DFT results

BaRuIrSi2 (space group I-4m2), 193Ir Mössbauer parameters / r²SCAN / quadrupole splitting (Ir) 3.37 mm/s / field gradient Vzz (Ir) 21.8 ×10²¹ V/m² / field gradient's asymmetry (Ir) 0.00
Sr4SnP (space group P4/mmm) / r²SCAN / field gradient Vzz (P) -0.03 ×10²¹ V/m²
IrCu4Zn4 (space group I4/mmm), 193Ir Mössbauer parameters / r²SCAN / quadrupole splitting (Ir) 1.23 mm/s / field gradient Vzz (Ir) 7.99 ×10²¹ V/m² / field gradient's asymmetry (Ir) 0.00
TiMnNi2Ir2Al2 (space group P-4m2) / r²SCAN / field gradient's asymmetry (Ti) 0.00 / quadrupole coupling size (Ti) 0.260 MHz / highest NQR line (Ti) 0.056 MHz